Calculated properties

In2 S1 Se1 (Cm, No. 8), 2D slab, 2-layer slab | vdW-DF-cx (remark: doubtful) | electron affinity χ 4.6 eV
face-centered cubic Ru (110), 6.7 Å thick | optB86b-vdW | near-Fermi-level density of states (DOS, window half-width ≈ 0.2 eV) 1.174 states/eV per atom
Ba2LaNbO6 (barium lanthanum niobium oxide) (C2/m, No. 12) | PW91 | theoretical energy gap 3.1 eV
As1 Ga5 P4 (11-20) (R3m, No. 160), 3.9 Å thick | DFT-PBEsol | electron affinity χ 3.8 eV
Nb4N5 (niobium nitride) (I4/m, No. 87), (001) facet, 4.3 Å thick | DFT-PBE | near-Fermi-level density of states (DOS, window half-width ≈ 0.2 eV) 0.238 states/eV per atom
Cl1 Cs2 I5 Sn1 (I4mm, No. 107) | DFT-PBE (remark: doubtful: the gap is so narrow that the bands may be inverted) | CBM effective mass 0.26 m_0
As2 Ga1 In2 P1 (P3m1, No. 156), neutral P on the Ga site, 24 atoms per supercell, pure elements as reference | PET-OMat-S (machine-learned potential) | formation energy 1.8 eV
tetragonal WB (110), 4.4 Å thick | DFT-r2SCAN | vacuum work function 4.6 eV
Sr4ZrTi3O12 (strontium zirconium titanium oxide) (Im-3m, No. 229) | DFT (LDA) (remark: doubtful: it includes the strain energy of another functional's geometry) | E_mix (ref. SrTiO3 and SrZrO3, both Pm-3m) 12.92 meV/atom
double perovskite Ba2CaIrO6, Ru-for-Ir substitution, substituted fraction x = 1/4 | PET-OMat-S (machine-learned potential) (remark: not the ground state) | substitution energy E_sub -0.7 eV
ScAlN2 (scandium aluminum nitride) (R-3m, No. 166), (10-10) facet, 4.3 Å thick | PET-OMat-S+D3(BJ) (machine-learned potential) | surface energy γ 3.1 J/m^2
I1 Mo1 P1 (P6_3mc, No. 186) | PBE+D3(BJ) | elastic stiffness c33 151.6 GPa | elastic stiffness c44 44.75 GPa
InGaAlSb3 (P3m1), (11-20) surface, 8.9 Å film | DFT-PBE | theoretical smallest direct gap 1.090 eV
HfO2 (hafnium oxide), (100)-cut slab, approximately 9 Å thick | DFT-PBEsol | a-axis length 3.552 Å | b-axis length 5.131 Å | mean nearest-neighbour distance 2.042 Å | thickness t measured between outermost atomic centres 7.245 Å
delafossite CuScO2 (R-3m), (10-10) surface, 5.5 Å film | DFT-PBE (remark: doubtful: it includes the strain energy of another functional's geometry) | surface energy γ 1.3 J/m^2
YScInN3 (yttrium scandium indium nitride) (Imm2, No. 44) | PET-MAD-S 1.6 (machine-learned potential) | cell volume per atom 13 Å³/atom